When P3121 Te(10-10) covered by P63/m Nb3Te4(10-10) is calculated with r²SCAN+rVV10 with HSE06 band edges (remark: this method failed a lab check: a barrier's change between two metals on one substrate), the electron Schottky barrier is 0.144 eV and the hole Schottky barrier is 0.268 eV.